Calculated properties

With an estimate of Eu²⁺'s light (r2SCAN+U ΔSCF and a learned potential's force constants), we obtain for CaBaSiO4 (space group Pnma, #62) an estimated Eu²⁺ Stokes shift of 0.62 eV and a predicted full width at half maximum of Eu²⁺ emission at 300 K of 310 meV. Calculations on SrBa2Br6 (space group Immm, #71) with an estimate of Eu²⁺'s light (r2SCAN+U ΔSCF and a learned potential's force constants) yield an estimated Eu²⁺ Stokes shift of 0.10 eV and a predicted full width at half maximum of Eu²⁺ emission at 300 K of 121 meV. Calculations on Ba4KB3N6 (space group Im-3m, #229) with an estimate of the light of Eu²⁺ (r2SCAN+U ΔSCF and a learned potential's force constants) yield an estimated Eu²⁺ Stokes shift of 0.49 eV and a predicted full width at half maximum of Eu²⁺ emission at 300 K of 283 meV. With an estimate of Eu²⁺'s light (r2SCAN+U ΔSCF and a learned potential's force constants), we obtain for olivine-type Ca2SiS4 an estimated Eu²⁺ Stokes shift of 0.34 eV and a predicted full width at half maximum of Eu²⁺ emission at 300 K of 232 meV.